Calculated properties

[DFT-PBEsol] Al₄AsSb₃ on +0.6%-strained AlGa₃Sb₄ (anion first): size of the barrier's strain = 2.04 %
[DFT-PBEsol] CdSe on −0.65%-strained InAs (cation first): size of the barrier's strain = 0.568 %
[DFT-PBEsol] AlIn3As4 on AlIn3As4 at +0.25% strain, cation first, with Ge–Ge pairs: size of the barrier's strain = 0.250 %
[DFT-PBEsol] Al₄AsSb₃ on +1%-strained GaInAs₂ (cation first): size of the barrier's strain = 1.74 %
[DFT-PBEsol] Ga₃InAs₂Sb₂ on −1.2%-strained InAs (cation first): size of the barrier's strain = 0.396 %
[DFT-PBEsol] In₄P₃As on +0.5%-strained In₄As₃Sb (cation first): size of the barrier's strain = 4.99 %
[DFT-PBEsol] AlIn₃As₄ on +0.25%-strained AlGa₃As₂Sb₂ (cation first): size of the barrier's strain = 1.26 %
[DFT-PBEsol] CdS on +0%-strained GaInAs₂ (cation first): size of the barrier's strain = 0.850 %